DFT results

rutile SnO2 (P42/mnm), Nb-for-Sn substitution paired with a Zn-for-Sn substitution by DFT (r2SCAN) -> ΔE relative to the closest pair (lowest found, q = -1, d = 4.76 Å) 0.83 eV
Ba2Ag2CoO2Se2 (I4/mmm), (001) surface, ending in half a plane of Ag over Se, from the bulk band edges by DFT (r2SCAN) -> electron affinity (EA) 4.0 eV
Ba2ZnSb2 (Ibam), C-for-Sb substitution by hybrid DFT (HSE06) (remark: further charges may be stable) -> (2+/+) thermodynamic transition level above the valence band edge 0.05 eV, (2+/+) thermodynamic transition level below the conduction band edge 0.75 eV, (+/-) thermodynamic transition level above the valence band edge 0.52 eV, (+/-) thermodynamic transition level below the conduction band edge 0.28 eV
InIrO4 (P21/c), (100)-oriented surface, outermost layer O, subsurface Ir by DFT (r2SCAN) -> E_vac − E_F 5.3 eV
CaLu1.75Al0.25O4 (Pnma), random alloy by DFT (r2SCAN) -> ΔE_f -3.6 eV atom⁻¹
beta-Ga2O3 (C2/m), C on O's site next to Ca on Ga's site by hybrid DFT (HSE06) (remark: the host may rearrange around C_O–Ca_Ga(+3); C_O–Ca_Ga(+3) may not be converged) -> total magnetic moment in charge state +3 0 Bohr magnetons
hexagonal antiperovskite Ba3SbN, S-for-N substitution by hybrid DFT (HSE06) -> (+/0) thermodynamic transition level above the valence band edge 1.43 eV, (+/0) thermodynamic transition level below the conduction band edge 0.00 eV
BaZnPF (P4/nmm), P antisite on the F site by r²SCAN with HSE06 band edges (remark: further charges may be stable) -> (0/-) thermodynamic transition level above the valence band edge 0.96 eV, (0/-) thermodynamic transition level below the conduction band edge 0.27 eV
wolframite InTaO4, Cr-for-Ta substitution by hybrid DFT (HSE06) -> (+/0) thermodynamic transition level above the valence band edge 1.33 eV, (+/0) thermodynamic transition level below the conduction band edge 3.97 eV, (0/-) thermodynamic transition level above the valence band edge 1.75 eV, (0/-) thermodynamic transition level below the conduction band edge 3.55 eV, (-/2-) thermodynamic transition level above the valence band edge 2.78 eV, (-/2-) thermodynamic transition level below the conduction band edge 2.52 eV
ScS (P63/mmc), (0001) surface, ending in half a plane of S over Sc by DFT (r2SCAN) -> E_vac − E_F 4.7 eV
Mg2InPN4 (Pmn21), Mg-site vacancy by r²SCAN with HSE06 band edges -> number of unpaired electrons in the -1 charge state 1, number of unpaired electrons in the -2 charge state 0.00
B1 PbS, Pb-site vacancy by r²SCAN+rVV10 with HSE06 band edges -> (0/-) thermodynamic transition level above the valence band edge 0.00 eV, (0/-) thermodynamic transition level below the conduction band edge 0.80 eV, (-/2-) thermodynamic transition level above the valence band edge 0.00 eV, (-/2-) thermodynamic transition level below the conduction band edge 0.80 eV